When LaRuGe (space group #129) (r2SCAN structure) is calculated with r²SCAN + Boltzmann transport with a constant relaxation time (remark: this method missed its lab check on Hall coefficients for a constant mean free path; a component's sign depends on the scattering that is assumed), the 295 K ordinary Hall coeff. (low field, B along a, − for electrons, + for holes) is -0.736 ×10⁻¹⁰ m³/C, the low-field ordinary Hall coeff. (295 K, B ∥ c, n-type negative) is 3.79 ×10⁻¹⁰ m³/C and the orientation-averaged normal Hall coefficient at 295 K (low field, negative for n-type conduction) is 0.771 ×10⁻¹⁰ m³/C. We ran ωB97M-V//ωB97X-D3(BJ) on the gas-phase dissociation FeCpH(CO)⁻ → FeCp(CO) + H⁻ (remark: not checked against measurements) and found that its D(0 K) is 2.51 eV. We ran ωB97M-V/SMD//B3LYP-D4 with 12 explicit outer waters plus a DLPNO-CCSD(T) correction found without them on the aqueous half-reaction [SeO2(OH)2] + 2 H⁺ + 2 e⁻ ⇌ [SeO(OH)2] + H2O (remark: the method's mean absolute error on like measurements is 0.09 V; a structure keeps a stray imaginary mode; a species often fell apart among outer waters) and found that its standard half-cell reduction potential versus SHE is 1.15 V. When H<sub>3</sub>PO<sub>4</sub>-facilitated water attack on cluster-modeled SiCN (Si(NH<sub>2</sub>)<sub>3</sub>-NHSi(CH<sub>3</sub>)<sub>3</sub>) with Si-N bond rupture in an aqueous medium (3 further explicit waters, etchant at 1 mol/L, associative path) is calculated with LC-ωPBE-D3(BJ)/SMD//B3LYP-D4 (remark: this method missed its lab check; the vibrations don't confirm a saddle; probably overstates the barrier, as another protonated group would leave first; ωB97M-V's Si-N barriers are far below those from measured etch rates), the ΔG‡ at 25 °C (maximum rise in G from the reactants or any prior on- or off-path minimum) is 93.0 kJ mol⁻¹ and the log10 of the Eyring rate constant per bond (s⁻¹) at 25 °C and 1 M etchant is -3.5. When an O vacancy at the 180° domain wall on (010) in polar orthorhombic (Pca2₁) HfO<sub>2</sub> (with the tetragonal pattern reversed and the polar layers in register, which is locally Pbca, charge 0, defect at (0.25, 0.25, 0.25) of the non-polar parent's cell, 4-fold O site, one defect per 53 Å² of wall) is calculated with r²SCAN+rVV10 (remark: not checked against measurements), the domain-wall binding energy of the defect (positive = bound) is 0.006 eV and the abs(ΔE) between the two domains is 0.000 eV. When Sn-substituted W(110) (one host atom replaced in the top layer) is calculated with RPBE on rescaled rev-vdW-DF2 geometries (remark: the same calculation in rev-vdW-DF2 missed its lab check on pure metals), the substitution energy referenced to solid α-Sn and solid W is -1.16 eV and the segregation energy E<sub>seg</sub> with respect to the same type of site at a depth of 4.4 Å (negative if this site is favoured) is -3.07 eV. We ran optB88-vdW//r²SCAN+rVV10 on the reaction Ta(NMe2)5 → Ta(NMe2)4* + NMe2* (Ta(NMe2)5 = pentakis(dimethylamido)tantalum) at a full inhibitor layer of acetylacetone (enol) (bound by Hacac → C5H7O2* + ½ H2; 2.7 per nm²), less one molecule per cell, on clean copper (111) surface (1.48 nm² cell) (remark: not checked against measurements; the inhibitors move aside, over an unknown barrier) and found that its ΔE<sub>rxn</sub> (separated reactants → adsorbed products) is 0.50 eV. We ran HSE06 + a hydrogenic model with r²SCAN's band mass on N<sub>Te</sub> in tellurantimony (Sb<sub>2</sub>Te<sub>3</sub>) (on the 6c site with 3 Sb neighbours at a mean 3.00 Å) (remark: an unsure finite-size correction; spin-orbit coupling matters here, and is left out; this method missed its lab check) and found that its (0/−) defect level above the top of the valence band is 0.00 eV and its (0/−) defect level below the bottom of the conduction band is 0.43 eV. We ran r²SCAN+rVV10 on single Co atom on freestanding monolayer h-BN with one B vacancy (remark: this method missed its lab check) and found that its depth of the deepest binding site below the free-atom energy (positive if bound) is 8.55 eV, its transition-state energy for penetration relative to the free atom is -7.59 eV, its E<sub>f</sub> at the lowest-energy site (μ_Co = bulk Co) is -3.65 eV, its saddle-point energy for Co permeation through the sheet, relative to bulk Co is -2.69 eV, its ΔE at the most stable site, relative to an adatom on the defect-free sheet is -7.79 eV and its energy difference between the penetration transition state and an adatom on the pristine sheet, positive if the transition state is higher is -6.83 eV. We ran r²SCAN+rVV10 on the Au adatom on free-standing penta-PdSe<sub>2</sub> monolayer and found that its favoured charge state q for E<sub>F</sub> in the middle of the gap is 0.00 e. We ran B2GP-PLYP-D3(BJ)//ωB97X-D3(BJ) on gaseous RhCl2(OH)⁺ (doublet, cation of: dichloro(hydroxo)rhodium) and found that its ΔE<sub>el</sub>(doublet → quartet) is 0.17 eV. We ran r2SCAN on WBe<sub>12</sub> (space group #139) and found that its lattice parameter a is 7.195 angstrom and its c lattice constant is 4.195 angstrom. When WBe12 (I4/mmm) is measured, a = 7.22, c = 4.224 Å (ThMn12 type, X-ray diffraction). We ran transition-state theory on rev-vdW-DF2//r²SCAN+rVV10 on the reaction O-H* + Hf(MeCp)2Me(OMe) → O-Hf(MeCp)2(OMe)* + CH4 (Hf(MeCp)2Me(OMe) = methoxo(methyl)bis(methylcyclopentadienyl)hafnium) on β-Si3N4(0001) with 6.0 OH and 6.0 NH per nm² (1.50 nm² cell, gas at 10 Pa) (remark: not checked against measurements; the slab has a lower form; with estimated vibrations) and found that its Arrhenius activation energy of the gaseous product's desorption step, 250 °C is 0.13 eV and its log10 of the first-order rate constant for desorption of the gaseous product in s⁻¹ at 250 °C is 11.3. When SiCl<sub>3</sub>F adsorbed on tetragonal MoSi<sub>2</sub>(110) with mixed Mo/Si termination is calculated with rev-vdW-DF2, the minimum Si(ads)-Si(surf) bond distance is 2.42 angstrom, the nearest-neighbour Cl_ads–Mo_surf distance is 2.56 angstrom, the adsorbate F–Si bond length is 1.61 angstrom and the maximum Si–Cl bond distance in the adsorbate is 2.35 angstrom. We ran r²SCAN-D4//ωB97X-D3(BJ) on the gas-phase dissociative ionization e⁻ + GaMe2(SMe) → GaMe2 + SMe⁺ + 2 e⁻ (remark: not checked against measurements) and found that its E<sub>th</sub> (thermochemical, 0 K) is 12.56 eV. We ran ωB97M-V//ωB97X-D3(BJ) on an intermediate of the gas-phase ligand exchange Al(CH3)2Cl + AlCl3 → Al(CH3)Cl2 + Al(CH3)Cl2 (singlet, with both the old and the new bonds) (remark: not checked against measurements) and found that its enthalpy relative to the separated reactants at 298 K is -105.2 kJ mol⁻¹.